Calculated properties

| compound | symmetry | theory | remark | alloy formation enthalpy from the C2/m parent compounds PtTeSe₄ and PtTeS₄ [meV atom⁻¹] |
|---|---|---|---|---|
| PtTeSeS₃ | P1 | RPA@r2SCAN | doubtful: it includes the strain energy of another functional's geometry | 3.869 |
| PtTeSe₂S₂ | P1 | RPA@r2SCAN | doubtful: it includes the strain energy of another functional's geometry | -1.930 |